Computed values

Calculations on LaScNb6O12 in P-31m with r2SCANh yield an ε<sub>∞</sub> of 8.43, a lowest optical phonon frequency ω<sub>opt</sub>(Γ) of 75 cm^-1 and a highest phonon frequency at Γ with the non-analytical term correction of 731 cm^-1.